crystal  space group  system  method  remark  result  measured
Al9CaSr2  No. 166  yttrium substitutional on strontium (Y_Sr), 1 in 8  TM  -  D(E) averaged from about 0.4 eV below to about 0.4 eV above EF 0.418 states/eV per atom  -
γ-H4NI  -  -  r2SCAN+D3(BJ)  -  compression modulus 14 GPa  H4NI (8-coordinate, Pm-3m): bulk modulus 18.8 GPa (8-coordinate polymorph)
CeSr2O4  No. 55  (100) face, 6.1 Å film  sX-LDA  -  calculated minimum direct band gap 2.970 eV  -
AlCuMg2  -  (0001)-oriented film, about 13 Å thick (on the ordered crystal's own axes), with Zn for the outermost Mg  HLE17  -  work function Φ 4.5 eV  -
Ga2CuTe4  No. 111  antimony substitutional on tellurium (Sb_Te), 1 in 16  GGA-PBEsol  -  D(E) averaged from about 0.4 eV below to about 0.4 eV above EF 0.373 states/eV per atom  -
ordered Hf0.75Ti0.25S2  No. 166  2D form, 2 layers  TASK  -  E_vac − E_VBM 6.7 eV  -
MgZr4Se8  C2/m  Te substituting for Se (site 1 of 3), 1 in 16  GFN1-xTB (tight binding)  doubtful: it relaxed to a cell whose proportions differ from the given one's by over 8%  D(E) averaged from about 0.4 eV below to about 0.4 eV above EF 1.931 states/eV per atom  -
BiAcKCsTe4  No. 10  -  MACE-MPA-0 (machine-learned potential)  -  compression modulus 24 GPa  -